Calculated properties

Bi$_{2}$AuSe$_{2}$ in #11 | r²SCAN+rVV10 | interband ε2 (3 eV) 22 | interband ε2 (5 eV) 6.2
Sr$_{3}$Rh$_{4}$Ge$_{4}$ in #217 | r2SCAN meta-GGA | interband ε2 (0.5 eV) 77 | interband ε2 (0.75 eV) 42 | interband ε2 (1 eV) 39 | interband ε2 (1.25 eV) 21 | interband ε2 (1.5 eV) 14 | interband ε2 (2 eV) 12
TiMn$_{2}$Co in #216 | r2SCAN meta-GGA | interband ε2 (3 eV) 19 | interband ε2 (5 eV) 9.0
Ca$_{5}$Ag$_{2}$Al in #140 | r2SCAN meta-GGA | interband ε2 (3 eV) 2.6 | interband ε2 (5 eV) 3.7
La$_{2}$Zn in #12 | r2SCAN meta-GGA | interband ε2 (3 eV) 6.1 | interband ε2 (5 eV) 4.5
La$_{2}$ScPd$_{4}$Ga$_{3}$ in #115 | r2SCAN meta-GGA | interband ε2 (0.5 eV) 92 | interband ε2 (0.75 eV) 48 | interband ε2 (1 eV) 36 | interband ε2 (1.25 eV) 29 | interband ε2 (1.5 eV) 20 | interband ε2 (2 eV) 14
Nb$_{3}$TeS in #11 | r2SCAN meta-GGA | interband ε2 (3 eV) 17 | interband ε2 (5 eV) 11
Eu$_{3}$Rh$_{4}$Al$_{12}$ in #194 | r2SCAN meta-GGA | interband ε2 (3 eV) 19 | interband ε2 (5 eV) 9.5
SrCaSi4 in I-4m2 | r2SCAN meta-GGA | interband ε2 (0.5 eV) 39 | interband ε2 (0.75 eV) 42 | interband ε2 (1 eV) 42 | interband ε2 (1.25 eV) 26 | interband ε2 (1.5 eV) 18 | interband ε2 (2 eV) 10
Sc2AgGa3 in P3m1 | r2SCAN meta-GGA | interband ε2 (3 eV) 17 | interband ε2 (5 eV) 9.5
Zr$_{6}$RhIn in #148 | r2SCAN meta-GGA | interband ε2 (3 eV) 14 | interband ε2 (5 eV) 8.6
Mg$_{7}$Al$_{13}$ in #164 | r2SCAN meta-GGA | interband ε2 (0.5 eV) 194 | interband ε2 (0.75 eV) 152 | interband ε2 (1 eV) 101 | interband ε2 (1.25 eV) 69 | interband ε2 (1.5 eV) 48 | interband ε2 (2 eV) 24
SrRuSn$_{4}$ in #140 | r2SCAN meta-GGA | interband ε2 (0.5 eV) 16 | interband ε2 (0.75 eV) 26 | interband ε2 (1 eV) 24 | interband ε2 (1.25 eV) 23 | interband ε2 (1.5 eV) 24 | interband ε2 (2 eV) 12
SrPt$_{3}$In$_{3}$ in #176 | r2SCAN meta-GGA | interband ε2 (0.5 eV) 81 | interband ε2 (0.75 eV) 60 | interband ε2 (1 eV) 40 | interband ε2 (1.25 eV) 40 | interband ε2 (1.5 eV) 24 | interband ε2 (2 eV) 14
Zr$_{6}$SbN in #148 | r2SCAN meta-GGA | interband ε2 (3 eV) 15 | interband ε2 (5 eV) 8.2
SrPd$_{4}$P$_{2}$ in #65 | r2SCAN meta-GGA | interband ε2 (0.5 eV) 68 | interband ε2 (0.75 eV) 51 | interband ε2 (1 eV) 31 | interband ε2 (1.25 eV) 25 | interband ε2 (1.5 eV) 16 | interband ε2 (2 eV) 14
FeNiRuGe in F-43m | r2SCAN meta-GGA | interband ε2 (0.5 eV) 33 | interband ε2 (0.75 eV) 16 | interband ε2 (1 eV) 15 | interband ε2 (1.25 eV) 13 | interband ε2 (1.5 eV) 14 | interband ε2 (2 eV) 22
HfRh$_{4}$Zn$_{3}$ in #166 | r2SCAN meta-GGA | interband ε2 (3 eV) 15 | interband ε2 (5 eV) 9.0
Mg$_{4}$ZrAu$_{5}$ in #123 | r2SCAN meta-GGA | interband ε2 (3 eV) 7.5 | interband ε2 (5 eV) 4.4
CaIrSi2 in Cmcm | r2SCAN meta-GGA | interband ε2 (3 eV) 11 | interband ε2 (5 eV) 6.4
NiSb$_{2}$ in #58 | r2SCAN meta-GGA | interband ε2 (0.5 eV) 23 | interband ε2 (0.75 eV) 24 | interband ε2 (1 eV) 22 | interband ε2 (1.25 eV) 24 | interband ε2 (1.5 eV) 28 | interband ε2 (2 eV) 37
Ir$_{3}$PdGa$_{4}$ in #123 | r2SCAN meta-GGA | interband ε2 (0.5 eV) 75 | interband ε2 (0.75 eV) 45 | interband ε2 (1 eV) 29 | interband ε2 (1.25 eV) 17 | interband ε2 (1.5 eV) 15 | interband ε2 (2 eV) 13
PdTiO$_{4}$ in #65 | r2SCAN meta-GGA | interband ε2 (3 eV) 11 | interband ε2 (5 eV) 9.5
Fe$_{3}$Ga$_{2}$ in #166 | r2SCAN meta-GGA | interband ε2 (3 eV) 11 | interband ε2 (5 eV) 7.9
Sr$_{2}$Pd$_{2}$Ge in #15 | r2SCAN meta-GGA | interband ε2 (0.5 eV) 50 | interband ε2 (0.75 eV) 25 | interband ε2 (1 eV) 23 | interband ε2 (1.25 eV) 22 | interband ε2 (1.5 eV) 17 | interband ε2 (2 eV) 14
Ca3LaPd8 in R3m | r2SCAN meta-GGA | interband ε2 (3 eV) 13 | interband ε2 (5 eV) 6.1
CuAu$_{6}$Sn in #123 | r2SCAN meta-GGA | interband ε2 (0.5 eV) 122 | interband ε2 (0.75 eV) 46 | interband ε2 (1 eV) 22 | interband ε2 (1.25 eV) 13 | interband ε2 (1.5 eV) 11 | interband ε2 (2 eV) 12
RbPdH$_{3}$ in #194 | r2SCAN meta-GGA | interband ε2 (3 eV) 0.20 | interband ε2 (5 eV) 1.6
Ca$_{2}$Rh$_{3}$IrGa$_{4}$ in #115 | r2SCAN meta-GGA | interband ε2 (3 eV) 9.1 | interband ε2 (5 eV) 4.5
Ti$_{2}$CoP in #11 | r2SCAN meta-GGA | interband ε2 (3 eV) 19 | interband ε2 (5 eV) 9.3
IrPd$_{3}$Ge$_{4}$ in #6 | r2SCAN meta-GGA | interband ε2 (3 eV) 16 | interband ε2 (5 eV) 10
Ra$_{2}$CaOsO$_{6}$ in #225 | r2SCAN meta-GGA | interband ε2 (0.5 eV) 0.86 | interband ε2 (0.75 eV) 0.20 | interband ε2 (1 eV) 1.4 | interband ε2 (1.25 eV) 5.1 | interband ε2 (1.5 eV) 0.56 | interband ε2 (2 eV) 0.64